DFT results

At the HSE06@PBE level, SSe3Zr2 in Cm ((100) plane strained biaxially by +1%, remaining dimensions unchanged) (remark: doubtful: the step to a band edge, which was taken from another method's bands, may not hold here) shows a calculated bandgap energy of 1.0 eV.
According to PBEsol, a nanosheet of Bi5SbSeTe8 (+2% equibiaxial in-plane strain) has a calculated bandgap energy of 0.5 eV.